{"formula": "amorphous HfSiO4", "case": "one Ar atom, at one cell's bottleneck, in a ring of 2 Hf, 6 Si and 8 O atoms, centred 1.48 Å from the nearest atom of the undisturbed glass, closest contact Ar to O 2.48 Å", "xc": "PBE0-D3(BJ) on r2SCAN+rVV10 geometries", "remark": "not checked against measurements; a learned potential made the glass; bonds of the glass change", "ETS − E_gas for permeation (TS: highest point of the easiest path through the glass, gas: free-gas reference state) [eV]": 1.47, "migration barrier from the lowest-energy site to the highest saddle point on the most favorable path through the glass [eV]": 1.76}
{"formula": "amorphous Ta2O5", "case": "one N2 molecule, at one cell's bottleneck, in a ring of 6 Ta and 6 O atoms, centred 1.48 Å from the nearest atom of the undisturbed glass, closest contact N to O 2.38 Å", "xc": "r2SCAN on r2SCAN+rVV10 geometries", "remark": "not checked against measurements; a learned potential made the glass; bonds of the glass change; a lower path may be missing", "ETS − E_gas for permeation (TS: highest point of the easiest path through the glass, gas: free-gas reference state) [eV]": 2.93, "migration barrier from the lowest-energy site to the highest saddle point on the most favorable path through the glass [eV]": 2.47}